Calculated properties

SiH3(NiPr2) adsorbed on Si(100)-(2×1), with one NH2 and one H on each dimer, and every NH2 on the same side of the row, coverage 0.85 per nm², intact
functional: r²SCAN+rVV10
shortest nonbonded distance from adsorbate Si to surface H: 2.75 Å
largest change in Si-H bond length on adsorption: -0.013 Å

(01-12)-oriented InF3 surface, ligand transfer F* + AlCl(CH3)2 → CH3* + AlFCl(CH3), which hands CH3 to a top In atom (originally bonded to 6 F), 1.17 nm² cell
functional: rev-vdW-DF2//r²SCAN+rVV10
remark: r2SCAN+rVV10 missed its lab check on barriers
activation barrier (from the adsorbed state): 0.28 eV
transition-state energy (relative to the separated reactants): -1.67 eV
reverse barrier (from the adsorbed products): 0.38 eV
overall barrier (largest rise from any state to a later one, desorption included): 1.47 eV